| formula | symmetry | method | result |
|---|---|---|---|
| C11H12O5 | Cc | r2SCAN+rVV10 | energy of formation -0.3 eV/atom |
| Pd5Ga3 | Cmmm | r²SCAN | elastic constant (C11) 209 GPa; elastic constant (C12) 133 GPa; elastic constant (C13) 150 GPa; elastic constant (C22) 212 GPa; elastic constant (C23) 138 GPa; elastic constant (C33) 229 GPa |
| Al2InSc3 | P4/mmm | r²SCAN | shear modulus 50.2 GPa; Young's modulus 124 GPa; Poisson ratio 0.24; density 4.14 g/cm³; hydrostatic bulk modulus 78.1 GPa; universal anisotropy index 0.95 |
| Hf2RuV2 | I4/mmm | r²SCAN | volume 17 Å³/atom |
| Hf2N6Sc3Ti | C2/m | r²SCAN | absorption of a small sphere in water (400 to 700 nm) 37 μm²/μm³; absorption of a small sphere in water (700 to 1350 nm) 6.7 μm²/μm³ |
| CaCrF6Li | P312 | r2SCAN+U | net moment 0.3 μB/atom |
| As4Ca2PaPu | P2/m | r2SCAN+rVV10 | site moments (Pa) 0.07 μB; site moments (Pu) 4.78 μB |
| BaSb2O6 (barium antimonate) | P-31m | r2SCAN shifted to the HSE06 gap | refractive index at long wavelengths 1.79; electronic permittivity 3.19; refractive index at 589 nm 1.81; birefringence at long wavelengths 0.028; birefringence at 589 nm 0.030; Abbe number 45 |
| Th(BH4)3 | Fm-3c | r²SCAN | volume 12 Å³/atom |
| BaGa2 | Imma | r²SCAN | field gradient Vzz (Ba) 8.41 ×10²¹ V/m²; field gradient's asymmetry (Ba) 0.48; quadrupole coupling size (Ba) 48.0 MHz; highest NQR line (Ba) 24.9 MHz; field gradient Vzz (Ga) 1.41 ×10²¹ V/m²; field gradient's asymmetry (Ga) 0.69 |
| HfMgO6W | P42nm | r²SCAN | nearest neighbours (W–O) 1.91 Å; nearest neighbours (Hf–O) 2.06 Å; nearest neighbours (Mg–O) 2.08 Å |
| Ge2Pd3Sc3Si | P-62m | r²SCAN | bulk modulus 135 GPa |